| Crystal | System | Functional | Remark | ε(0/-1) − E<sub>VBM</sub>, a-Si<sub>3</sub>N<sub>4</sub> [eV] |
|---|---|---|---|---|
| V_O near the SiO<sub>2</sub>/Si<sub>3</sub>N<sub>4</sub> interface | z = 0.2 Å into amorphous Si<sub>3</sub>N<sub>4</sub>, with z = 0 at interface 1 | hybrid DFT (HSE06) | one site in one model; the carrier is trapped on other atoms nearby; this method missed its lab check | 3.44 |